According to a mean-field microkinetic model on RPBE//rev-vdW-DF2 (worse than guessing on published processes), thermal ALD of Co on Co(0001) from CoCp(CO)2, then HCOOH (doses: 10 Pa for 2 s then 100 Pa for 10 s, with 5 s purges) (remark: this model missed its lab check; the model has no sink for the precursor's carbon, so any that stays limits growth; self-limited growth, with solid C favoured) has a net Co atom uptake per ALD cycle at 400 °C of 0.42 atoms/nm².
At the LAK on r2SCAN geometries level, an O atom (bonded to 3 Ga; 3.28 Å from the defect) at an O vacancy (charge +2; the missing O was bonded to 2 Ga and 1 Zn; nearest metals Zn at 2.0 Å, Ga at 2.2 Å, Ga at 2.9 Å, Zn at 3.3 Å and Ga at 3.5 Å) in amorphous Ga-Zn mixed oxide with a molar Ga-to-Zn ratio of 1:1 (remark: such values missed their lab check; a learned potential made the glass) shows a C_Q(¹⁷O) of 5.71 MHz.
At the DFT-r2SCAN level, an In atom (bonded to 6 O; 3.62 Å from the defect) at interstitial H (charge -1; as H on metal; nearest metals In at 1.8 Å, In at 3.1 Å, In at 3.4 Å, In at 3.5 Å and In at 3.5 Å) in a-InGaZnO (In:Ga:Zn = 4:1:1) (remark: such values missed their lab check, which had only other elements; a learned potential made the glass; usually not the lowest form at this charge) shows a ¹¹⁵In quadrupolar coupling constant C_Q of -190 MHz and an EFG tensor asymmetry of 0.80.
According to r2SCAN ΔSCF, an Y-for-Al substitution paired with a Zr-for-Al substitution (YAl–ZrAl) in wurtzite AlN (charge +1, atom: Y with 5 N at 2.15 to 3.04 Å, part of the defect) (remark: such values missed their lab check, which had only other elements) has an Y 3d core-level binding energy shift relative to substitutional Y on the Al site in charge state 0 of 0.57 eV, an initial-state Y 3d binding-energy shift with respect to the Y_Al defect with charge 0 of 0.60 eV and a final-state contribution to the Y 3d core-level shift relative to Y on the Al site in charge state 0 of -0.03 eV.
At the optB88-vdW//rev-vdW-DF2 level, the reaction Rh(acac)(cod)* → Rh(acac)* + cod* on Rh(111) precovered with 0.6 acac per nm² (1.57 nm² cell, acac: acetylacetonate, cod: 1,5-cyclooctadiene) (remark: the same calculation in rev-vdW-DF2 missed its lab check on clean surfaces' barriers; the clean surface's value is doubtful; DFT didn't follow the whole path) shows a change in apparent activation energy relative to the clean surface, both measured from the gas phase of 0.07 eV.
At the r2SCAN ΔSCF on r2SCAN+rVV10 geometries level, a C atom (bonded to H and 2 C; one of 2 alike) of intact adsorbed (1,3-cyclohexadiene)(methylcyclopentadienyl)iridium on (2×2)-O_fcc/Ir(111) at θ_O = 0.25 (θ = 0.98 nm⁻²) (remark: its lab check passed, but had no case like this; partly dissociated, with a bond stretched by over 18%; a bond of the surface opens) shows a binding energy of the C 1s photoemission line (zero at the Fermi level, calibrated using one measured line) of 283.15 eV.
According to DFT-r2SCAN, the 19 non-hydroxyl O atoms (those within 4 Å of the defect) at an O vacancy holding two H (charge +2; as one H on metal and a hydroxyl; the missing O was bonded to 3 Ga; nearest metals Ga at 1.9 Å, Ga at 1.9 Å, Ga at 3.1 Å, Ga at 3.8 Å and Ga at 3.9 Å) in amorphous In-Ga mixed oxide with a molar In-to-Ga ratio of 1:5 (remark: not checked against measurements; a learned potential made the glass; without the cell's charged background, about 0.2 eV higher per unit of positive charge) has a mean O 1s binding energy shift in the initial-state approximation, relative to the same atoms without the defect of 0.25 eV.
At the PBEsol on rescaled r2SCAN geometries level, an added nitrogen atom in amorphous W64B20N16 (one structural model, bottleneck (highest saddle) of the easiest percolating pathway, distances to W: 1.98, 2.00, 2.12 Å, zero-point energy neglected) (remark: not checked against measurements; a cell of the glass isn't fully settled; the settled glass's own saddles weren't calculated, which makes the barrier unsure; a most stable site has a host atom moved to another place, and a lower one may have been missed; exchange with the host's own atoms wasn't searched, and may be easier; for H in metallic glasses such barriers are mostly above the measured ones; a learned potential made the glass) shows an activation barrier for diffusion of 2.22 eV.